Computed values

DFT (r2SCAN) gives Ag3Zn2In (space group #59) an interband ε2 (0.5 eV) of 85, an interband ε2 (0.75 eV) of 39, an interband ε2 (1 eV) of 24, an interband ε2 (1.25 eV) of 18, an interband ε2 (1.5 eV) of 19 and an interband ε2 (2 eV) of 24.
DFT (r2SCAN) gives ScNi6Ge4 (space group #187) an interband ε2 (0.5 eV) of 60, an interband ε2 (0.75 eV) of 47, an interband ε2 (1 eV) of 27, an interband ε2 (1.25 eV) of 26, an interband ε2 (1.5 eV) of 23 and an interband ε2 (2 eV) of 21.
DFT (r2SCAN) predicts that Y4PtTeS2 (space group #10) has an interband ε2 (3 eV) of 6.1 and an interband ε2 (5 eV) of 7.3.
DFT (r2SCAN) predicts that LaMg3Rh4 (space group #123) has an interband ε2 (3 eV) of 11 and an interband ε2 (5 eV) of 7.8.
DFT (r2SCAN) gives ThAuSi (space group #187) an interband ε2 (3 eV) of 12 and an interband ε2 (5 eV) of 11.
r²SCAN+rVV10 predicts that SrPd2Bi (space group #166) has an interband ε2 (3 eV) of 7.1 and an interband ε2 (5 eV) of 5.5.
DFT (r2SCAN) gives V5CrRu2 (space group #139) an interband ε2 (0.5 eV) of 76, an interband ε2 (0.75 eV) of 52, an interband ε2 (1 eV) of 40, an interband ε2 (1.25 eV) of 49, an interband ε2 (1.5 eV) of 43 and an interband ε2 (2 eV) of 32.
DFT (r2SCAN) predicts that BaAuAl2 (space group #63) has an interband ε2 (0.5 eV) of 45, an interband ε2 (0.75 eV) of 33, an interband ε2 (1 eV) of 22, an interband ε2 (1.25 eV) of 20, an interband ε2 (1.5 eV) of 15 and an interband ε2 (2 eV) of 13.
r²SCAN+rVV10 gives BiRh2Te2 (space group #194) an interband ε2 (0.5 eV) of 43, an interband ε2 (0.75 eV) of 50, an interband ε2 (1 eV) of 46, an interband ε2 (1.25 eV) of 40, an interband ε2 (1.5 eV) of 27 and an interband ε2 (2 eV) of 20.
r²SCAN+rVV10 predicts that BaPtCuBi2 (space group P21/m) has an interband ε2 (0.5 eV) of 47, an interband ε2 (0.75 eV) of 36, an interband ε2 (1 eV) of 23, an interband ε2 (1.25 eV) of 18, an interband ε2 (1.5 eV) of 16 and an interband ε2 (2 eV) of 12.
DFT (r2SCAN) gives AuCu3-type UIr3 an interband ε2 (0.5 eV) of 38, an interband ε2 (0.75 eV) of 39, an interband ε2 (1 eV) of 50, an interband ε2 (1.25 eV) of 49, an interband ε2 (1.5 eV) of 36 and an interband ε2 (2 eV) of 21.
DFT (r2SCAN) predicts that HfVN (space group #129) has an interband ε2 (3 eV) of 14 and an interband ε2 (5 eV) of 8.0.
DFT (r2SCAN) gives LaNiCN (space group P4/nmm) an interband ε2 (0.5 eV) of 47, an interband ε2 (0.75 eV) of 24, an interband ε2 (1 eV) of 13, an interband ε2 (1.25 eV) of 9.5, an interband ε2 (1.5 eV) of 6.6 and an interband ε2 (2 eV) of 5.2.
DFT (r2SCAN) gives Pd2MnAl (space group P4/mmm) an interband ε2 (0.5 eV) of 50, an interband ε2 (0.75 eV) of 40, an interband ε2 (1 eV) of 25, an interband ε2 (1.25 eV) of 16, an interband ε2 (1.5 eV) of 12 and an interband ε2 (2 eV) of 12.
r²SCAN+rVV10 predicts that La5GeSe4 (space group #87) has an interband ε2 (0.5 eV) of 11, an interband ε2 (0.75 eV) of 3.2, an interband ε2 (1 eV) of 1.6, an interband ε2 (1.25 eV) of 1.4, an interband ε2 (1.5 eV) of 3.2 and an interband ε2 (2 eV) of 5.5.
DFT (r2SCAN) predicts that Rh6Zn5In (space group #71) has an interband ε2 (0.5 eV) of 28, an interband ε2 (0.75 eV) of 16, an interband ε2 (1 eV) of 14, an interband ε2 (1.25 eV) of 11, an interband ε2 (1.5 eV) of 9.7 and an interband ε2 (2 eV) of 14.